DFT results

When a pair made of substitutional sulfur and substitutional carbon in α-germanium (at the measured lattice, charge +1, spin 1/2, about C3v symmetry, nucleus: S with 3 Ge at 2.40 Å, part of the defect, 3.29 Å from the atom with the most spin) is calculated with HSE (remark: the isotropic part lacks core polarization), the sulfur-33 hyperfine interaction principal value closest to zero is 23.2 MHz, the principal component of A(³³S) with the second-largest magnitude is 23.2 MHz and the ³³S HFC tensor principal component (largest in magnitude) is 27.4 MHz.

We ran HSE on a pair made of hydrogen in an interstitial position and a sulfur atom occupying an oxygen lattice site in α-quartz silica (charge 0, spin 1/2, about C1 symmetry, nucleus: S with 2 Si at 2.08 to 2.09 Å and 1 H at 2.21 Å, part of the defect, 2.21 Å from the atom with the most spin) (remark: this charge is never the stable one; the isotropic part lacks core polarization) and found that its sulfur-33 hyperfine interaction principal value closest to zero is 10.1 MHz, its principal component of A(³³S) with the second-largest magnitude is 10.4 MHz and its ³³S HFC tensor principal component (largest in magnitude) is 58.8 MHz.

We ran HSE on a pair made of substitutional sulfur and substitutional sulfur in diamond (carbon) (charge +1, spin 1/2, about C2h symmetry, nucleus: S with 3 C at 1.67 to 1.73 Å and 1 S at 1.70 Å, part of the defect and with the most spin, mean of 2 alike) (remark: the isotropic part lacks core polarization) and found that its sulfur-33 hyperfine interaction principal value closest to zero is 4.25 MHz, its principal component of A(³³S) with the second-largest magnitude is -16.3 MHz and its ³³S HFC tensor principal component (largest in magnitude) is -22.8 MHz.